Calculated properties

Calculations on an Y_Zr center in zircon-type ZrSiO4 (charge +1, spin 1, about C1 symmetry, nucleus: Y with 8 O at 2.20 to 2.61 Å, part of the defect, 2.61 Å from the atom with the most spin) with HSE06 yield a Voronoi atomic spin population ρ of 0.003 electrons, a l = 0 projected spin population in the atom's PAW sphere of -0.001 electrons, a PAW-sphere p spin population of the atom of 0.004 electrons, a d-orbital spin population in the atom's PAW sphere of 0.001 electrons and a f-orbital spin population in the atom's PAW sphere of 0.002 electrons.

Calculations on an O atom (of a hydroxyl; neighbours Zn at 2.04 Å (which has 4 O), In at 2.19 Å (5 O), In at 2.48 Å (6 O); H at 0.981 Å; 0.98 Å from the defect) at interstitial H (charge -1; as a hydroxyl; nearest metals Zn at 2.6 Å, In at 2.7 Å, In at 3.0 Å, In at 3.1 Å and In at 3.1 Å) in amorphous indium gallium zinc oxide with an atomic ratio of In:Ga:Zn = 2:1:1 with r²SCAN (remark: not checked against measurements; a learned potential made the glass; metals trap two of the electrons, and in HSE06 such forms are almost never as stable as charge +1; includes a lasting rearrangement of the glass; without the cell's charged background, about 0.2 eV higher per unit of positive charge; with the core hole its sign may differ) yield an initial-state O 1s core-level binding energy shift relative to the O average in the defect-free film of 0.85 eV and an initial-state oxygen 1s core-electron binding energy minus that of the same atom without the defect of 0.97 eV.

Calculations on the product complex for the gas-phase protonolysis reaction RhCl(CO)2 + HBr → RhBr(CO)2 + HCl (singlet) with ωB97M-V//ωB97X-D3(BJ) (remark: not checked against measurements) yield a H_rel (298 K, separated reactants as zero) of -94.6 kJ mol⁻¹.

Calculations on an O atom (bonded to 1 In, 2 Ga and 1 Zn; 3.45 Å from the defect) at interstitial H (charge +1; as a hydroxyl; nearest metals Ga at 2.4 Å, In at 2.7 Å, Ga at 3.0 Å, Zn at 3.1 Å and Ga at 3.4 Å) in amorphous indium gallium zinc oxide with an atomic ratio of In:Ga:Zn = 1:4:1 with r²SCAN (remark: not checked against measurements; a learned potential made the glass; without the cell's charged background, about 0.2 eV higher per unit of positive charge; with the core hole its sign may differ) yield an initial-state O 1s core-level binding energy shift relative to the O average in the defect-free film of 0.03 eV and an initial-state oxygen 1s core-electron binding energy minus that of the same atom without the defect of 0.06 eV.

With HSE06, we obtain for a Pd_Zr center in monoclinic zirconium(IV) oxide (P21/c) (net spin 1 μB at charge -3 and 0 μB at charge -4) (remark: it has rearranged away from the named sites; a lower electronic state was found; such values missed their lab check) a lattice relaxation energy in charge state -3, starting from the relaxed structure of charge state -4 of 1.83 eV and a lattice relaxation energy in charge state -4, starting from the relaxed structure of charge state -3 of 1.72 eV.

Calculations on the reaction Si-O + HBr → Si-Br + H-O of one molecule with one Si-O bond in amorphous SiOCN with 11% H (modelled as Si40O40N18C10H14) (at one 1.67 Å bond picked for a low product, with the attacked Si bonded to 3 O and 1 C, and the leaving O to 2 Si at an angle of 153° to the bond) with transition-state theory on r²SCAN+rVV10 (remark: not checked against measurements; the glass is a bond-switching model; rough, as the saddle's unstable mode wasn't resolved; no tunnelling or back reaction) yield a log₁₀(k_0/s⁻¹) at 25 °C, with the zero-point term absorbed into the prefactor k_0 of 11.5, a log10 of the reaction rate constant k in s⁻¹ at 400 °C, starting from the molecular precursor state beside the bond of -0.2, a lg r at 400 °C (reaction frequency r per bond in s⁻¹, gas uptake equilibrated at 1 bar) of -3.0, a log₁₀(k_0/s⁻¹) at 400 °C, with the zero-point term absorbed into the prefactor k_0 of 11.7, a log10 of the reaction rate constant k in s⁻¹ at 900 °C, starting from the molecular precursor state beside the bond of 4.9 and a lg r at 900 °C (reaction frequency r per bond in s⁻¹, gas uptake equilibrated at 1 bar) of 0.6.

Calculations on an ordered monolayer of the thiol C8H18S (R-SH → RS* + ½ H2, R = octyl) on (111) face of bare nickel (4.81 molecules per nm², 1 per cell) with rev-vdW-DF2 (remark: this kind of calculation missed its lab check; such changes were mostly too negative) yield a WF shift vs. uncoated substrate of -2.04 eV.

Calculations on an O atom (neighbours Ga at 1.82 Å (which has 4 O), Ga at 1.86 Å (5 O), Ga at 2.10 Å (5 O); 2.21 Å from the defect) at an O vacancy (charge +2; the missing O was bonded to 3 Ga; nearest metals Ga at 2.0 Å, Ga at 2.0 Å, Ga at 2.3 Å, Ga at 2.8 Å and Ga at 3.0 Å) in a-InGaO (In:Ga = 1:5) (1 eV broadening, energy scale calibrated to ZnO's measured peak) with r²SCAN with a full core hole (remark: not checked against measurements; a learned potential made the glass) yield a maximum cross-section σ_max of the 1st of 3 O K-edge absorption peaks of 0.97 Mb, a X-ray absorption cross-section σ at the 2nd of 3 O K-edge peaks of 0.96 Mb and an O K-edge XANES intensity at the top of peak 3 of 3 (as a cross section) of 0.48 Mb.

With RPBE on r²SCAN geometries, we obtain for Cr diffusing by the vacancy mechanism in dititanium nitride (P42/mnm) (on Ti's site, paired with a vacancy of Ti, rich limits set by the pure elements or spontaneous vacancies, ignoring other compounds) (remark: the same calculation in r2SCAN missed its lab check; diffusion in real samples may be far faster) a Q with thermal equilibrium vacancies (Ti-rich limit) of 5.55 eV and a Q with thermal equilibrium vacancies (N-rich limit) of 3.77 eV.

Calculations on the cleavage of the Si–H bond in Si(SiH3)3-H (Si cluster model) by aqueous OH⁻ (1 further explicit water, etchant at 1 mol/L, associative path) with LC-ωPBE-D3(BJ)/SMD//B3LYP-D4 (remark: this method missed its lab check; with so few waters the separated reactants lie too high, so the etchant seems too reactive) yield a Gibbs free energy of the reactant complex relative to the separated reactants at 25 °C of 29.5 kJ mol⁻¹, a Gibbs free energy of the first transition state (Si-O bond formation) relative to the separated reactants at 25 °C of 41.0 kJ mol⁻¹, a ΔG(separated reactants → intermediate adduct) at 25 °C of 22.6 kJ mol⁻¹, a ΔG‡ of TS2 (Si–H scission with H transfer, 25 °C) measured from the separated reactants of 57.8 kJ mol⁻¹ and a Gibbs free energy change from the separated reactants to the product complex at 25 °C of -51.6 kJ mol⁻¹.

With PBEsol ΔSCF on HSE06+D3(BJ) geometries, we obtain for an O atom (bonded to 4 Hf at 2.05 to 2.76 Å; 4.0 Å from the defect's centre; 3.9 Å into the amorphous HfO2 from the other interface) at interstitial H (charge -1; 6.6 Å into the amorphous HfO2 from the interface) in a stack of a-HfO2-coated WSe2 monolayer (remark: atoms' shifts narrowly missed their lab check; one small model of the interface; includes a wider rearrangement of the stack) an O 1s core-level shift relative to the same atom in the defect-free structure of -0.08 eV, an initial-state part of the defect-induced O 1s BE shift (same atom, with vs. without the defect) of -0.10 eV and a final-state contribution to the O 1s core-level shift relative to the same atom without the defect of 0.02 eV.

Calculations on MgZnO2 (Pmc21) with Zr on 3.12% of the Mg sites (6.6×10²⁰ cm⁻³) (ordered alloy, periodic array of neutral dopants, at the undoped r2SCAN lattice, no spin-orbit coupling) with TASK on r²SCAN geometries (remark: not checked against measurements) yield an E_v(doped) − E_v(undoped) for the lowest sublevel of the split edge of -0.047 eV, a spectral weight carried by the lowest component of the split valence band maximum of 28 %, a ΔE on doping of the 2nd-lowest split VBM level of 0.032 eV and a spectral weight of the second-lowest sublevel of the split valence band edge of 56 %.

With r²SCAN, we obtain for a Cd_Ga-Be_i pair in gallium mononitride (charge +1, atom: Cd with 4 N at 2.17 to 2.30 Å, part of the defect) a net Bader charge on Cd in the ground state of 1.01 e.

With PBEsol on rescaled r²SCAN geometries, we obtain for a suspended (100)-oriented film, 0.44 nm in thickness, of osmium monosilicide (Pm-3m) (3 atomic layers, both faces Si-terminated) (remark: this method missed its lab check on elements' work functions) an electron work function of 5.17 eV.

Calculations on an As atom (bonded to 1 Al at 2.43 Å and 3 Ga at 2.45 to 2.48 Å; 4.1 Å from the defect's centre; 4.9 Å into the Al0.25Ga0.75As from the interface) at Ga on As's site (charge -1; spin moment 1 μB; 4.9 Å into the Al0.25Ga0.75As from the interface) in a stack of pseudomorphic Al0.25Ga0.75As on GaAs(001) with PBEsol ΔSCF on HSE06 geometries (remark: atoms' shifts narrowly missed their lab check; one small model of the interface; the alloy is an ordered stand-in; not converged with the cell's size; includes this model's interface dipole) yield an initial-state component of the As 3d binding-energy shift, referenced to the average peak position inside the pristine GaAs of -0.40 eV and an As 3d CLS, final-state term (zero at the mean line inside defect-free GaAs) of 0.05 eV.

With ωB97X-D3(BJ), we obtain for the gas-phase reaction SiHI(CH3)2 + HI → SiHI2CH3 + CH4 a 298 K reaction entropy at 1 bar of -7.3 J/(mol K) and a ΔZPE of reaction of 9.2 kJ mol⁻¹.